ωB97X-D3(BJ) predicts that gaseous SiMe3(O2CH)⁻ (doublet, anion of: (formato)trimethylsilane) (remark: the ion is at best metastable) has a center-to-ligand d$_{min}$(Si–C) of 1.899 Å, a maximum centre-to-ligand Si–C distance of 1.940 Å, a center-to-ligand d$_{min}$(Si–O) of 1.733 Å, a maximum centre-to-ligand Si–O distance of 1.981 Å, a smallest ∠(C–Si–C) of 99 deg and a widest C–Si–C angle of 113 deg.
r²SCAN predicts that a Ga atom (neighbours O at 1.83, 1.86, 1.89 and 1.98 Å; H at 2.11 Å; nearest metal Ga at 3.08 Å; 2.11 Å from the defect) at interstitial H (charge 0; as H on metal; nearest metals Ga at 2.1 Å, Ga at 2.5 Å, In at 2.5 Å, Ga at 2.6 Å and Ga at 3.1 Å) in amorphous In-Ga-O with In:Ga = 1:2 (remark: a learned potential made the glass; this form is never the stable one in HSE06) has a s-orbital spin population in the atom's PAW sphere of -0.007 electrons, a l = 1 projected spin population in the atom's PAW augmentation sphere of -0.004 electrons and an atomic d spin population ρ$_{d}$ within the PAW radius of 0.009 electrons.